Simulation summary

With GGA-PBEsol, we obtain for neutral antisite Cu on the Ir sublattice (Cu_Ir) in tetragonal Al6 Cu2 Ir1 Ru3 (space group #99) (48 atoms per supercell, pure elements as reference) a formation energy of 1.4 eV. Calculations on the tetragonal Ge1 Mg1 V1 (100) surface (space group #129) (5.7 Å thick film) with r²SCAN (remark: doubtful) yield a calculated band gap of 0.0 eV. With rVV10, we obtain for monoclinic Fe1 Ni1 Se4 (space group #12) a density of states within about 0.2 eV of the Fermi level of 0.694 states/eV per atom, a spin polarisation near the Fermi level of -44.93 % and a largest spin moment on one atom of 1.486 μB. Calculations on Sn incorporated on the Zr sublattice (Sn_Zr) in cubic Zr3N4 (on 1 of 12 sublattice sites) with r²SCAN yield a substitution energy of 5.8 eV. With r²SCAN, we obtain for the cubic Fe1 Mn2 Sn1 (110) surface (space group #216) (4.2 Å thick film) a work function of 4.2 eV. Calculations on tetragonal Br2 Cl4 Cs2 Sn1 (space group #139) with N12 yield an electron effective mass of 0.64 m_e. Calculations on orthorhombic ordered Mg0.5Zn0.5Se (space group #31) with r²SCAN yield a formation energy of -1.1 eV/atom. With r²SCAN, we obtain for Ge incorporated on the C sublattice (Ge_C) (next to 3 Nb and 3 V) in trigonal C3 Nb4 Ta1 V1 (space group #156) (on 1 of 12 sublattice sites) (remark: doubtful: a label or description may not fit the structure that was computed) a mean distance from the doped site to its 6 nearest neighbours of 2.504 Å. With HSE, we obtain for monoclinic As2 Ga1 In1 O1 Rb2 (space group #8) a calculated band gap of 1.7 eV. With LDA, we obtain for tetragonal Mo1 N1 Ta1 (space group #129) a density of states within about 0.4 eV of the Fermi level of 0.283 states/eV per atom. Calculations on a neutral Pd vacancy (V_Pd) (next to 2 Si) in orthorhombic Pd5 Si1 (space group #63) (36-atom supercell, Pd-rich conditions) with GGA-PBEsol yield a formation energy of 1.9 eV. With RS-DDH, we obtain for Rb4Au2SbBi (space group Amm2) a calculated widest gap near the Fermi level of 1.845 eV and a calculated gap between filled and empty levels of 1.845 eV. With GGA-PBEsol, we obtain for orthorhombic S2 Sc3 Se1 (space group #71) a density of states within about 0.4 eV of the Fermi level of 0.537 states/eV per atom. With GGA-PBEsol, we obtain for the orthorhombic Ga1 Ir1 Sc1 (100) surface (space group #62) (12.6 Å thick film) a density of states within about 0.2 eV of the Fermi level of 0.625 states/eV per atom. With r²SCAN, we obtain for Fe substituting for Mn in MnCoO4 (space group Imma) (1 in 4) a lattice constant a of 5.599 Å, a lattice constant b of 5.657 Å, a lattice constant c of 7.846 Å, a mean distance from the doped site to its 6 nearest neighbours of 1.857 Å and a change in volume per atom of -0.921 %. Calculations on the (0001) surface of YPt2Pd3 (space group R-3m) (21.1 Å film) with r²SCAN yield a mean distance to the nearest neighbour of 2.797 Å, a distance between the film's outermost nuclei of 19.20 Å and a shortest distance between two atoms of 2.768 Å.